First-principles data

Formula  Symmetry  System  Functional  Vacancy-induced change in total magnetic moment [Bohr magnetons]
palmierite-type strontium orthovanadate  -  neutral vacancy on the oxygen sublattice  r²SCAN  0.00
Cu4Hf7S16  R-3m  neutral S vacancy  r2SCAN+rVV10  0.00
orthorhombic Cs₂AgVTe₄  Fddd, No. 70  neutral vacancy on the silver sublattice  r2SCAN+rVV10  0.00
monoclinic Hg₂Cd₅Zn₂Te₃Se₆  C2, No. 5  neutral vacancy on the cadmium sublattice  r2SCAN+rVV10  0.00
hexagonal SrHfN₂  P6₃/mmc, No. 194  neutral vacancy on the nitrogen sublattice  r²SCAN  0.00
orthorhombic Mn₅Ga₂B₂  Cmce, No. 64  neutral vacancy on the gallium sublattice  r²SCAN  0.28
WMn2Pt5  Cmmm  neutral Mn vacancy  r²SCAN  -3.38
rhombohedral Pb₄PtIr₃O₁₄  R-3m, No. 166  neutral vacancy on the lead sublattice  r²SCAN  1.05
hexagonal AlNbN₂  P6₃/mmc, No. 194  neutral vacancy on the nitrogen sublattice  r²SCAN  1
orthorhombic La₃MnSi₅  Fdd2, No. 43  neutral vacancy on the manganese sublattice  r²SCAN  -3.99
rhombohedral KBa₇Bi₃Te₃  R3, No. 146  neutral vacancy on the tellurium sublattice  r2SCAN+rVV10  0.00
tetragonal Zr₇RhCdIn  P4/mmm, No. 123  neutral vacancy on the indium sublattice  GGA-PBEsol  0.00